Simulation summary

crystal	system	functional	remark	initial-state In 1s binding energy relative to the average for indium in the defect-free film [eV]	initial-state In 1s core-level shift (CLS) from the same atom's binding energy in the pristine structure [eV]
amorphous InGaZnO₄ (a-InGaZnO₄)	In atom (with a share of the trapped electrons; neighbours O at 2.18, 2.19, 2.22, 2.25 and 2.48 Å; nearest metal In at 2.94 Å; 2.75 Å from the defect) at interstitial H (charge -1; as a hydroxyl; nearest metals Zn at 2.3 Å, Ga at 2.4 Å, Zn at 2.6 Å, Ga at 2.7 Å and Zn at 2.7 Å)	r²SCAN	not checked against measurements; a learned potential made the glass; the structure isn't a minimum in HSE06; it may ionize in a larger cell; metals trap two of the electrons, and in HSE06 such forms are almost never as stable as charge +1; includes a lasting rearrangement of the glass; without the cell's charged background, about 0.2 eV higher per unit of positive charge; with the core hole its sign may differ	0.04	0.25